Computed values

With r²SCAN molecular dynamics, we obtain for one impact of a neutral 15 eV He atom on bare W(100) (incident along the normal, on a line that passes 0.46 Å from W at the top and 1.80 Å from W 1.5 Å below the top, slab at 0 K, depths below the host's highest atom, negative above it) (remark: one trajectory, not a mean) a potential energy change at 0.5 fs of 0.02 eV, a potential energy change at 2.9 fs of 0.09 eV, a potential energy change at 5.3 fs of 0.24 eV, a potential energy change at 7.8 fs of 1.43 eV, a potential energy change at 10.5 fs of 12.79 eV and a potential energy change at 11.9 fs of 7.87 eV.
Calculations on one impact of a neutral 50 eV Ar atom on Si(100)-(2×1), with one Cl on each dimer atom (incident at 75° from the normal, on a line that passes 0.97 Å from Cl 1.9 Å above the top and 0.70 Å from Cl 1.9 Å above the top, slab at 0 K, depths below the host's highest atom, negative above it) with r²SCAN molecular dynamics (remark: one trajectory, not a mean) yield a potential energy change at 25.9 fs of 0.38 eV, a potential energy change at 30.1 fs of 1.36 eV, a potential energy change at 51.5 fs of 3.33 eV, a potential energy change at 56.9 fs of 6.33 eV, a potential energy change at 69.5 fs of 2.18 eV and a potential energy change at 96.2 fs of 3.03 eV.